trigonal MnFeNi in P3m1, trigonal, -1.5% strain applied along the [0001] axis
functional: DFT-PBEsol
a-axis length: 2.434 Å
lattice constant c: 5.889 Å
density: 9.312 g/cm3
⟨dNN⟩: 2.361 Å
minimum distance from Ni to its nearest neighbors: 2.434 Å
maximum distance from Ni to its first-shell neighbors: 2.461 Å

TiAl2 in Cmmm
functional: PET-OMat-S (machine-learned potential)
lowest ω_opt(Γ) (< 0 if imaginary): 212.9 cm⁻¹